PBE predicts that a neutral Si vacancy in beta-Si3N4 [P63/m] (28-atom cell, N-rich) (remark: doubtful: it includes the strain energy of another functional's geometry) has a defect formation energy of 8.33 eV. r²SCAN gives a neutral Ru-on-Y antisite defect (Ru_Y) in Ru2Si2Y [I4/mmm] (25-atom simulation cell, with respect to the elemental phases) a defect formation energy of 4.69 eV.